First-principles data

SrCuIrO6 (C2) was studied in r2SCAN meta-GGA, where its calculated band gap with spin-orbit coupling equals 0.45 eV.
Within HSE06 hybrid DFT, K3NdBi2Se6 (C2/m) (remark: 4f levels left out) is found to have a calculated band gap with spin-orbit coupling of 2.00 eV and a calculated least direct gap with spin-orbit coupling of 2.08 eV.
Within HSE06 hybrid DFT, Li3HoBi2S6 (C2/m) (remark: 4f levels left out) is found to have a calculated band gap with spin-orbit coupling of 1.95 eV and a calculated least direct gap with spin-orbit coupling of 2.31 eV.
LaCeAg2O2Te2 (P4mm) was studied in r2SCAN meta-GGA, where its calculated band gap with spin-orbit coupling equals 0.84 eV.
Within r2SCAN meta-GGA, Li8IrO6 (R-3) is found to have a calculated band gap with spin-orbit coupling of 0.51 eV.
Within r2SCAN meta-GGA, K3NaPu2O6 (C2/c) is found to have a calculated band gap with spin-orbit coupling of 0.74 eV.
LiCa2CeTe4 (P2/m) was studied in r2SCAN+rVV10, where its calculated band gap with spin-orbit coupling equals 0.69 eV.
Within r2SCAN meta-GGA, CsNaPuF6 (P-31c) is found to have a calculated band gap with spin-orbit coupling of 1.32 eV.